Computed values

Task: estimate the r2SCAN+rVV10 result for orthorhombic perovskite PrGaO3 (remark: 4f moments left out).
Answer: magnetization M 0.00 μB/atom